DFT results

Task: estimate the HSE06+D3 result for C5H10N2O7P2 (P-1) (at 6 GPa).
Answer: mean electron mass 3.04 m_e

Task: estimate the rev-vdW-DF2 result for ordered In0.5Al0.5S (I4/mcm).
Answer: volume 23 Å³/atom

Task: estimate the r2SCAN result for Ag4NiIn3 (P2/m) (+2% (100) biaxial strain).
Answer: density of states within about 0.2 eV of the Fermi level 0.329 states/eV per atom

Task: estimate the r2SCAN result for delafossite silver aluminate (R-3m) (under uniaxial strain of +1.5% in the [11-20] direction).
Answer: onset of strong absorption (10 per μm) 3.390 eV, reflectance at 589 nm 17.57 %, refractive index at 589 nm 2.443, extinction coefficient at 589 nm 0.000, refractive index at 193 nm 0.922 and extinction coefficient at 193 nm 1.122

Q: What does TPSS give for OsNiF6 (R-3)?
A: The density of states within about 0.2 eV of the Fermi level is 0.573 states/eV per atom, the spin polarisation near the Fermi level is -100 % and the largest spin moment on one atom is 1.678 μB.

Q: What does HSE06+D3 give for krypton (Fm-3m) (+3% (111) biaxial strain)?
A: The volume is 57 Å³/atom.

Q: What does HSE06 give for Y3PdIn5 (P-62m) (under uniaxial strain of +1.5% in the [1-100] direction)?
A: The density of states within about 0.2 eV of the Fermi level is 0.250 states/eV per atom, the energy relative to the unstrained cell is 1.714 meV/atom and the uniaxial stress, positive in tension is 1.528 GPa.

Q: What does WC give for La4Co2Cu (R-3m)?
A: The energy of formation is 0.1 eV/atom.

Task: estimate the vdW-DF-C09 result for ordered BaSrSi0.5Ge0.5 (P-4m2).
Answer: shear modulus (Hill average) 11.15 GPa, Young's modulus (Hill average) 29.53 GPa, elastic constant C11 42.61 GPa, elastic constant C12 29.60 GPa and elastic constant C13 12.34 GPa

Task: estimate the BLYP result for TaRh4Al5 (P4/mmm).
Answer: density of states within about 0.2 eV of the Fermi level 0.305 states/eV per atom

Q: What does r2SCAN give for ScPt2Cd (Fm-3m)?
A: The energy of formation is -0.9 eV/atom.

Task: estimate the r2SCAN result for Ta3Cu2Al4 (C2/m).
Answer: energy of formation -0.2 eV/atom